{"formula": "Pd7W(1 0 0) slab", "sg": "Fm-3m", "xc": "DFT-r2SCAN", "workfunction [eV]": 4.4}
{"formula": "Al2Y6N", "sg": "Fm-3m", "xc": "r²SCAN+rVV10", "net spin moment [Bohr magnetons per atom]": 0.0}
{"formula": "Ga3GeAs4", "sg": "I-42m", "xc": "r²SCAN+rVV10", "volumetric mass density [g/cc]": 5.17, "energy relative to the most stable decomposition products [meV/atom]": 117, "E_coh [eV per atom]": 3.40, "electronic DOS g(EF) [per eV per atom]": 0.30}
{"formula": "InSeS", "sg": "P21/c", "xc": "G0W0 from r²SCAN", "calculated G₀W₀ quasiparticle band gap [eV]": 1.66}
{"formula": "tetragonal BiLaOS2", "xc": "optB86b-vdW", "net spin moment [Bohr magnetons per atom]": 0.0}
{"formula": "Ag2GeSe2S", "sg": "Cmc21", "xc": "the study of doping limits (r²SCAN, against HSE06's band edges)", "VBM-referenced Fermi energy at the hole-doping limit [eV]": -0.16}
{"formula": "Au2Cs3", "sg": "Pnma", "xc": "DFT-r2SCAN", "modulus of elasticity in shear [GPa]": 4, "Young's modulus [GPa]": 11}
{"formula": "Nb10C7(1 3 1) slab", "sg": "C2/m", "xc": "DFT-r2SCAN", "workfunction [eV]": 3.5}
{"formula": "UCsSbO6", "sg": "Imma", "xc": "DFT-r2SCAN", "compression modulus [GPa]": 96}
{"formula": "CuNiCr2O8", "sg": "P-1", "xc": "r²SCAN+U+rVV10", "modulus of elasticity in shear [GPa]": 47, "Young's modulus [GPa]": 117}
{"formula": "AgMn8Sr8Na7H48", "sg": "Cm", "xc": "DFT-r2SCAN", "volumetric mass density [g/cc]": 3.00, "energy relative to the most stable decomposition products [meV/atom]": 11, "E_coh [eV per atom]": 2.59}
{"formula": "CaHfB2O6(01-12) slab", "sg": "R-3", "xc": "DFT-r2SCAN", "ionization potential (IP) [eV]": 7.8}
{"formula": "VTiB4(11-24) slab", "sg": "P6/mmm", "xc": "DFT-r2SCAN", "workfunction [eV]": 4.5}
{"formula": "PdK2C2", "sg": "P-3m1", "xc": "r²SCAN+rVV10", "modulus of elasticity in shear [GPa]": 17, "Young's modulus [GPa]": 44}
{"formula": "Al2CoY", "sg": "Cmcm", "xc": "DFT-r2SCAN", "current spin polarization (I_maj − I_min)/(I_maj + I_min) [%]": 0.00, "minimum plasma frequency over all directions [eV]": 2.94, "highest Drude plasma frequency along any direction [eV]": 4.21, "electron mean free path–resistivity product λρ_0 [10⁻¹⁶ Ω m²]": 13.7, "ρ0λ along the optimal transport axis [10⁻¹⁶ Ω m²]": 10.6, "ρλ along the worst axis [10⁻¹⁶ Ω m²]": 19.4}
{"formula": "La4SbTe3", "sg": "I4/mmm", "xc": "r²SCAN+rVV10", "enthalpy of formation [eV per atom]": -1.8}
{"formula": "Zn2CdS3", "sg": "Cmc21", "case": "neutral cadmium vacancy (V_Cd), Cd-rich conditions", "xc": "r²SCAN+rVV10", "E_form [eV]": 4.4}
{"formula": "GaPdTi6N2", "sg": "Amm2", "xc": "DFT-r2SCAN", "net spin moment [Bohr magnetons per atom]": 0.0}
{"formula": "Ag7InP8O28", "sg": "C2", "xc": "DFT-r2SCAN", "enthalpy of formation [eV per atom]": -1.7}
{"formula": "Sr2CuB2O6", "sg": "P21/c", "xc": "DFT-HSE06", "calculated band-gap energy [eV]": 3.8}
{"formula": "Al2Mo3Nb3(10-14) slab", "sg": "R32", "xc": "DFT-r2SCAN", "workfunction [eV]": 4.1}
{"formula": "W17NiZn18N36", "sg": "P3m1", "xc": "DFT-r2SCAN", "largest atom-resolved magnetic moment [Bohr magnetons]": 1.10, "spontaneous magnetization [T]": 0.00}
{"formula": "GaCa3As3", "sg": "Pnma", "xc": "DFT-r2SCAN", "minimum site-exchange energy of two unlike atoms [eV]": 1.94}
{"formula": "Sn2Zn2AsP3", "sg": "C2", "xc": "DFT-r2SCAN", "net spin moment [Bohr magnetons per atom]": 0.0}